Computed values

Calculations on C4H9NaO7 (space group P-1) with r²SCAN+rVV10 yield a 11 component of the elastic stiffness tensor in Voigt notation of 37.0 GPa, a 12 component of the elastic stiffness tensor in Voigt notation of 11.0 GPa, a 13 component of the elastic stiffness tensor in Voigt notation of 27.0 GPa, a 22 component of the elastic stiffness tensor in Voigt notation of 27.7 GPa, a 23 component of the elastic stiffness tensor in Voigt notation of 15.8 GPa and a 33 component of the elastic stiffness tensor in Voigt notation of 74.4 GPa.